Computed values

- ThCr2Si2-type BaRu2As2 (I4/mmm), r2SCAN structure: HSE06 + Boltzmann transport with a constant mean free path (remark: the same calculation in r2SCAN missed its lab check) ordinary weak-field Hall coefficient at 295 K (negative if electron-like) (field along a) 8.13 ×10⁻¹⁰ m³/C, ordinary weak-field Hall coefficient at 295 K (negative if electron-like) (field along c) -10.1 ×10⁻¹⁰ m³/C, ordinary weak-field Hall coefficient at 295 K (negative if electron-like) (averaged over directions) 2.06 ×10⁻¹⁰ m³/C
- (001)-oriented ferroelectric KNbO3 film (P4mm) sandwiched between short-circuited cobalt-terminated CoAl(001) electrodes, tFE = 17 cation layers, KO-terminated, CoAl (CsCl type) strained to the FE lattice, sharp interfaces, single domain: PBEsol on r2SCAN+rVV10 geometries (remark: the same calculation in r2SCAN+rVV10 missed its lab check; sensitive to spin; carriers spilled into the film in r2SCAN+rVV10, so barriers and fields reflect a pinned band edge, not the interface; includes any change in the interface's bonding) change in the electron barrier on polarization switching (pointing away from the electrode minus toward it) 0.64 eV
- cubic Mo (Im-3m, no. 229), Zr_Mo at the (112) CTB: r2SCAN (remark: not checked against measurements) segregation energy (on the site nearest the fault plane, negative if bound) -0.068 eV
- amorphous InGaZnO4 (cooled at 3 K/ps), Ga atom (bonded to 4 O; to 5 O without the defect; 3.41 Å from the defect) at interstitial H (charge -1; as H on metal; nearest metals Zn at 1.6 Å, In at 1.8 Å, In at 3.4 Å, In at 3.4 Å and Zn at 3.4 Å): r2SCAN (remark: not checked against measurements; a learned potential made the glass; usually not the lowest form at this charge; includes a lasting rearrangement of the glass; without the cell's charged background, about 0.2 eV higher per unit of positive charge; with the core hole its sign may differ) initial-state Ga 1s binding-energy shift (relative to its element's mean in the defect-free film) -0.34 eV, initial-state Ga 1s binding-energy shift (relative to the same atom without the defect) -0.22 eV
- interstitial H atom in the vicinity of the a-SiO2/a-InGaZnO4 interface, depth of 4.1 Å in amorphous SiO2 from interface 2, 1 O neighbor(s) in charge state +1, 1 Si neighbor(s) in charge state -1: TASK (remark: one site in one model; one charge is only metastable; not converged with the cell's size; the same calculation in HSE06 missed its lab check) transition level above valence band of amorphous InGaZnO4 (+1/-1) 2.58 eV
- amorphous Si3N4 with 4.3 NH2 and 4.3 NH per nm², N atom (in C6H18HfN3; bonded to 2 C and Hf; N-C 1.45 Å, N-Hf 2.07 Å) of the adsorbed product of the step N-H* + Hf(NMe2)4 → N-Hf(NMe2)3* + HNMe2, coverage 0.86 per nm²: r2SCAN+rVV10 (remark: one small patch, and a learned potential made the glass; the surface is metastable, as it has a lower form; the product may have lower forms) height above the adsorbate-free surface's top heavy atom 1.8 Å
- bare Ru(0001) slab, reaction RuO4 → RuO3* + O* at a full inhibitor layer of butylphosphonic acid (bound by BuPO3H2 → PC4H10O3* + ½ H2; 5.7 per nm²), slab cell with a surface area of 1.57 nm²: r2SCAN+rVV10 (remark: not checked against measurements; from a constrained structure, not a true saddle; includes a rearrangement of the surface; the inhibitors move aside, over an unknown barrier; the reference layer relaxed to a lower form; the top may be a constrained point on the way into the layer) transition-state energy (relative to the separated reactants) 0.93 eV, shift of the transition-state energy by the inhibitor (inhibited less uninhibited surface, each at its best site) 6.20 eV
- orthorhombic In1 Na2 (C2221, no. 20), crystal structure from r2SCAN, cell edges a, c, b in order of increasing length: LAK + Boltzmann transport with a constant relaxation time (remark: the same calculation in r2SCAN missed its lab check on Hall coefficients for a constant mean free path; its Fermi surface is small, so slight doping could change this greatly) ordinary weak-field Hall coefficient at 295 K (negative if electron-like) (field along a) -116 ×10⁻¹⁰ m³/C, ordinary weak-field Hall coefficient at 295 K (negative if electron-like) (field along b) -284 ×10⁻¹⁰ m³/C, ordinary weak-field Hall coefficient at 295 K (negative if electron-like) (field along c) -365 ×10⁻¹⁰ m³/C, ordinary weak-field Hall coefficient at 295 K (negative if electron-like) (averaged over directions) -255 ×10⁻¹⁰ m³/C
- hydroxylated monoclinic ZrO2(-111), with 4.5 bridging OH per nm², O atom (in C2H3O2; bonded to C; accepting 2 H bonds from O) of reacted acetic acid (split into C2H3O2 (on Zr) and H (on O)), coverage 0.75 per nm²: r2SCAN on r2SCAN+rVV10 geometries (remark: other products may be lower) Bader charge of O (ground state) -1.24 e, Bader charge of O (with the core hole, counting its charge) -0.71 e, adsorbate's gain of Bader electrons with the core hole (which overstates the charge transfer) 0.20
- amorphous In-Ga-Zn-O (In:Ga:Zn = 3:1:1), Ga atom (bonded to 4 O; 3.40 Å from the defect) at interstitial H (charge +1; as a hydroxyl; nearest metals Ga at 2.6 Å, In at 2.6 Å, In at 2.6 Å, In at 3.0 Å and Zn at 3.2 Å): LAK on r2SCAN geometries (remark: such values missed their lab check; a learned potential made the glass) quadrupole coupling C_Q of ⁷¹Ga 25.3 MHz
- bilayer of WSSe (Se-W-S from the bottom) on WSSe (S-W-Se from the bottom) sliding from AbA BcB to AbA CaC stacking, registry given bottom first, anions in caps: rev-vdW-DF2 (remark: not checked against measurements; sensitive to the choice of valence shells) energy of a shear domain wall (Frenkel-Kontorova model) 0.927 eV/nm, energy of a tensile domain wall (Frenkel-Kontorova model) 1.459 eV/nm, width of a tensile domain wall (Frenkel-Kontorova model) 6.85 nm
- gas-phase dissociative ionization e⁻ + Mg(OH)(OEt) → Mg(OH)⁺ + OEt + 2 e⁻: CCSD(T)//ωB97X-D3(BJ) (remark: not checked against measurements; a structure keeps a stray imaginary mode) thermochemical threshold energy at 0 K 11.54 eV
- NH3 adsorbed on Cu(100), with half a layer of Cl in fourfold hollows (c(2×2)), molecularly adsorbed at 0.99 per nm²: rev-vdW-DF2 (remark: not checked against measurements) adsorption energy (negative if bound) -0.15 eV
- gaseous tris(ethylcyclopentadienyl)yttrium (Y(EtCp)3), C atom (bonded to 3 H and C; one of 3 alike), single molecule in vacuum: r2SCAN+rVV10 shortest bond length C-H 1.09 Å, longest bond length C-H 1.10 Å, bond length C-C 1.53 Å
- bare Cu(111) versus α-cristobalite SiO2(101) with 4.9 Cl per nm², initial uptake of HfCl4 with no inhibitor, precursor supplied at 10 Pa: transition-state theory on rev-vdW-DF2//r2SCAN+rVV10 (no better than guessing on published processes) (remark: this method missed its lab check on sticking probabilities; first steps on ideal surfaces, not a film's selectivity; the limits are for a further step that takes 1 s or no time; this approach missed its lab check on selectivity) lower limit of log10 of the uptake rate on Cu(111) over that on chlorinated cristobalite (150 °C) 22.9, lower limit of log10 of the uptake rate on Cu(111) over that on chlorinated cristobalite (250 °C) 16.4, lower limit of log10 of the uptake rate on Cu(111) over that on chlorinated cristobalite (350 °C) 12.0, upper limit of log10 of the uptake rate on Cu(111) over that on chlorinated cristobalite (150 °C) 37.5, upper limit of log10 of the uptake rate on Cu(111) over that on chlorinated cristobalite (250 °C) 33.6, upper limit of log10 of the uptake rate on Cu(111) over that on chlorinated cristobalite (350 °C) 30.8
- single Co atom on freestanding pristine monolayer HfSe2 in the 1T phase, activated state for permeation through the membrane: r2SCAN+rVV10 deformation energy of the sheet 1.95 eV
- single Sr adatom on a free-standing pristine 1H-NbS2 monolayer, activated state for permeation through the membrane: rev-vdW-DF2 deformation energy of the sheet 6.18 eV
- the reaction COH* → OH* + C* on Al/Co-terminated CoAl(110): rev-vdW-DF2 (remark: this method missed its lab check) activation barrier from the adsorbed reactant 0.97 eV
- amorphous Ga2O3, H atom (of a hydroxyl; nearest O at 1.014 and 1.56 Å; its O has Ga at 1.90 Å (which has 4 O), Ga at 1.91 Å (5 O)) at an O vacancy holding two H (charge +2; as one H on metal and a hydroxyl; the missing O was bonded to 4 Ga; nearest metals Ga at 1.8 Å, Ga at 2.1 Å, Ga at 2.2 Å, Ga at 2.4 Å and Ga at 3.3 Å): LAK on r2SCAN geometries (remark: such values missed their lab check, which had only other elements; a learned potential made the glass) quadrupole coupling C_Q of ²H 0.153 MHz, field-gradient asymmetry η 0.14
- aqueous cleavage of the Al-N bond of [Al(OH)3-NH2]⁻ (a cluster model of AlN in an alkali) by H2O2 (keeping its O-O bond), with 3 extra explicit water molecules and 1 M etchant, route where the new group first attaches to the metal: DLPNO-CCSD(T)/CBS//B3LYP-D4 plus ωB97M-V/SMD solvation (remark: this method missed its lab check; the metal has fewer neighbors than in many solids, so may react far more easily than its film; the metal may hold too few waters; ωB97M-V's barriers on metals are below measured ones) Gibbs energy barrier at 25 °C (largest rise from the reactants or any minimum reached first) 43.7 kJ/mol, log10 of the Eyring rate per bond in s⁻¹ (25 °C, 1 mol/L of etchant) 5.1
- bare TiN(100), ordered monolayer of the phosphonic acid C6H7O3P (R-PO(OH)2 → RPO3* + H2, R = phenyl), 4.48 molecules per nm², 2 per cell: optB88-vdW on rev-vdW-DF2 geometries (remark: not checked against measurements) reaction energy per molecule (from the uncoated surface and the gas, negative if favourable) -3.37 eV
- amorphous Si2N2O with 1.7 NH2, 3.4 OH and 3.4 NH per nm², etch step (*NH)(*O)SiF2 + HF(g) → (*O)SiF3···*NH2 (HF adding across the Si-N back bond; once the site has reacted with 1 HF), at the Si that starts bonded to F at 1.58, F at 1.60, O at 1.62 and N at 1.68 Å, 1.18 nm² cell: transition-state theory on HSE06-D3(BJ)//r2SCAN+rVV10 (remark: r2SCAN+rVV10 missed its lab check on barriers; a higher saddle may lie on the way; its edge-sharing tetrahedra may be unusually reactive; one patch of a glass that a learned potential made; one site of one small amorphous model; the surface is metastable, as it has a lower form) log10 of the rate of crossing the barrier in s⁻¹ (from the gas at 1 Torr, per free site, 250 °C) -3.1, log10 of the rate of crossing the barrier in s⁻¹ (from the gas at 1 Torr, per free site, 600 °C) -1.1, log10 of the rate constant of crossing the barrier in s⁻¹ (from the adsorbed state, 25 °C) -8.6, log10 of the rate constant of crossing the barrier in s⁻¹ (from the adsorbed state, 250 °C) 0.1, log10 of the rate constant of crossing the barrier in s⁻¹ (from the adsorbed state, 600 °C) 4.8
- free-standing 2H-MoTe2 monolayer with an adsorbed Sb atom: HSE06 (remark: such sites, shapes and spins missed their lab check) net spin moment (charge +1) 2 μB, distance from the Sb atom to its nearest neighbour, Te (charge +1) 2.78 Å, height of the Sb atom above the sheet's outer atomic plane (charge +1) 2.61 Å, Bader charge of the Sb atom (charge +1) 0.35 e, distance from the Sb atom to its nearest neighbour, Te (charge 0) 2.71 Å, height of the Sb atom above the sheet's outer atomic plane (charge 0) 2.59 Å
- unsaturated bond on a Si atom bonded to three other Si atoms, close to the interface of Si2N2O on Si(001), 1.0 Å into the Si from interface 2, total charge 0, reaction: Si-H → H in one of that atom's back bonds: HISS + transition-state theory with a kT/h prefactor (remark: one path at one site in one model; the same calculation in HSE06 missed its lab check) log10 of the zero-point-corrected forward rate per second (at 125 °C) -9.6, log10 of the zero-point-corrected forward rate per second (at 400 °C) -0.2, log10 of the zero-point-corrected reverse rate per second (at 125 °C) 9.1, log10 of the zero-point-corrected reverse rate per second (at 400 °C) 10.9